DFT results

PBE0-D3(BJ)//ωB97X-D3(BJ) predicts that the reaction SbOBr2(g) + e⁻ → SbOBr⁻(g) + Br(g) (remark: not checked against measurements) has a 0 K thermochemical threshold energy of -0.65 eV. B2GP-PLYP-D3(BJ)//ωB97X-D3(BJ) gives the gas-phase dissociative ionization e⁻ + SiCl(NMe2) → SiCl + NMe2⁺ + 2 e⁻ (remark: not checked against measurements; a ground state's spin is unsure; the ion is taken intact, though it has a lower isomer) a 0 K thermochemical threshold energy of 12.86 eV. B2GP-PLYP-D3(BJ)//ωB97X-D3(BJ) predicts that the gas-phase dissociative ionization e⁻ + Te(OEt)2 → Te(OEt) + OEt⁺ (rearranged) + 2 e⁻ (remark: not checked against measurements) has a 0 K thermochemical threshold energy of 8.66 eV. r2SCAN-D4//ωB97X-D3(BJ) gives the gas-phase dissociative ionization e⁻ + SnMe3(OCH2CF3) → SnMe2(OCH2CF3) + CH3⁺ + 2 e⁻ (remark: not checked against measurements) a 0 K thermochemical threshold energy of 12.80 eV.